Q: What does MACE-MPA-0 (machine-learned potential) give for the (110) surface of PdAuSn [I4mm] (10.0 Å film)?
A: The E_surf is 0.46 J m⁻².

Q: What does DFT-r2SCAN give for the tetragonal TaCu(101) surface [P4/nmm, No. 129] (film thickness 10.4 Å)?
A: The E_surf is 2.49 J m⁻².

Task: estimate the DFT-PBEsol result for the (010) surface of Cs2SiH2F4 [C2/m] (11.8 Å film).
Answer: E_surf 0.34 J m⁻²

Task: estimate the DFT-HSE06 result for the monoclinic KICl2(001) surface [C2/c, No. 15] (film thickness 13.0 Å).
Answer: E_surf 0.06 J m⁻²

Task: estimate the DFT-PBEsol result for the (001) surface of Au6In3Sb2 [P21/c] (4.9 Å film) (remark: doubtful: the cells may differ in a second way, such as a distortion that only some of them made, so their differences needn't come from the stated change).
Answer: E_surf 0.58 J m⁻²

Q: What does DFT-PBEsol give for the (110) surface of MgZrN2 [I41/amd] (4.7 Å film)?
A: The E_surf is 2.96 J m⁻².

Task: estimate the DFT-r2SCAN result for the (100) surface of WAg [Cmme] (7.9 Å film).
Answer: E_surf 1.88 J m⁻²

Task: estimate the DFT-PBEsol result for the rhombohedral Sc2AsS(11-20) surface [R-3m, No. 166] (film thickness 5.6 Å).
Answer: E_surf 1.36 J m⁻²

Task: estimate the DFT-HSE06 result for the monoclinic Ca2Ir2InSn3(010) surface [Cm, No. 8] (film thickness 10.8 Å) (remark: doubtful: it includes the strain energy of another functional's geometry).
Answer: E_surf 1.20 J m⁻²

Q: What does r2SCAN+SOC give for the tetragonal In2GaPSb2(100) surface [I-4m2, No. 119] (film thickness 10.9 Å) (remark: doubtful: it includes the strain energy of another functional's geometry)?
A: The E_surf is 0.52 J m⁻².

Q: What does mBEEF give for the tetragonal Hg2ZnSTe2(100) surface [I-4m2, No. 119] (film thickness 6.5 Å) (remark: doubtful: it includes the strain energy of another functional's geometry)?
A: The E_surf is 0.19 J m⁻².

Q: What does DFT-PBEsol give for the (100) surface of CaAl2Te4 [I422] (4.0 Å film)?
A: The E_surf is 0.21 J m⁻².

Q: What does DFT-r2SCAN give for the tetragonal ordered GaP0.8Sb0.2(100) surface [I-4, No. 82] (film thickness 17.6 Å)?
A: The E_surf is 1.14 J m⁻².

Task: estimate the SevenNet-l3i5 (machine-learned potential) result for the rhombohedral Cs4HgP2(11-20) surface [R-3m, No. 166] (film thickness 15.3 Å).
Answer: E_surf 0.08 J m⁻²

Task: estimate the MS1 result for the hexagonal HfRhAs(10-10) surface [P-62m, No. 189] (film thickness 22.9 Å) (remark: doubtful: it includes the strain energy of another functional's geometry).
Answer: E_surf 2.04 J m⁻²

Task: estimate the r2SCAN+SOC result for the cubic MgRuRhSi(110) surface [F-43m, No. 216] (film thickness 6.3 Å) (remark: doubtful: it includes the strain energy of another functional's geometry).
Answer: E_surf 1.89 J m⁻²

Task: estimate the DFT-r2SCAN result for the tetragonal Y3Rh2Ag(101) surface [P4/mmm, No. 123] (film thickness 9.7 Å).
Answer: E_surf 1.57 J m⁻²

Task: estimate the MS0 result for the tetragonal Ir2Rh(110) surface [I4/mmm, No. 139] (film thickness 9.5 Å) (remark: doubtful: it includes the strain energy of another functional's geometry).
Answer: E_surf 3.24 J m⁻²

Q: What does vdW-DF-C09 give for the (10-10) surface of La6IrCo [R-3] (7.8 Å film) (remark: doubtful: it includes the strain energy of another functional's geometry)?
A: The E_surf is 0.93 J m⁻².

Q: What does SevenNet-0 (machine-learned potential) give for the orthorhombic CsBr3(010) surface [Pnma, No. 62] (film thickness 6.5 Å)?
A: The E_surf is 0.03 J m⁻².

Q: What does Stillinger-Weber (force field) give for the (10-10) surface of Cd2ZnSe3 [P31m] (12.6 Å film)?
A: The E_surf is 0.82 J m⁻².

Q: What does MACE-MPA-0 (machine-learned potential) give for the (0001) surface of Fe9PtPd2 [P-3m1] (6.4 Å film)?
A: The E_surf is 1.74 J m⁻².

Task: estimate the DFT-r2SCAN result for the tetragonal SrGa6(101) surface [P4/nbm, No. 125] (film thickness 9.5 Å) (remark: doubtful: the cells may differ in a second way, such as a distortion that only some of them made, so their differences needn't come from the stated change).
Answer: E_surf 0.91 J m⁻²

Q: What does DFT-r2SCAN give for the tetragonal Rb2TeCl6(101) surface [I4/m, No. 87] (film thickness 17.7 Å)?
A: The E_surf is 0.08 J m⁻².

Task: estimate the DFT-PBEsol result for the cubic HfIrCoAl(110) surface [F-43m, No. 216] (film thickness 4.3 Å).
Answer: E_surf 2.03 J m⁻²

Task: estimate the DFT-HSE06 result for the hexagonal SrCuSb(11-20) surface [P63/mmc, No. 194] (film thickness 6.7 Å) (remark: doubtful: it includes the strain energy of another functional's geometry).
Answer: E_surf 0.83 J m⁻²

Q: What does DFT-PBEsol give for the monoclinic Cd2HgTe3(010) surface [Cc, No. 9] (film thickness 20.7 Å)?
A: The E_surf is 0.22 J m⁻².

Task: estimate the vdW-DF-C09 result for the tetragonal TaNbWMo(110) surface [P4mm, No. 99] (film thickness 11.3 Å) (remark: doubtful: it includes the strain energy of another functional's geometry).
Answer: E_surf 3.28 J m⁻²

Task: estimate the DFT-HSE06 result for the tetragonal BiSO(100) surface [I4/mmm, No. 139] (film thickness 3.9 Å) (remark: doubtful: it includes the strain energy of another functional's geometry).
Answer: E_surf 0.30 J m⁻²

Q: What does PET-OMat-S (machine-learned potential) give for the orthorhombic PtGe2(110) surface [Pnnm, No. 58] (film thickness 4.2 Å)?
A: The E_surf is 0.79 J m⁻².

Q: What does HSE03 give for the cubic ZrCd3(111) surface [Pm-3m, No. 221] (film thickness 12.5 Å) (remark: doubtful: it includes the strain energy of another functional's geometry)?
A: The E_surf is 1.13 J m⁻².

Q: What does r2SCAN+rVV10 give for the (10-10) surface of La3Pt2NiSn3 [P-62m] (19.7 Å film)?
A: The E_surf is 1.33 J m⁻².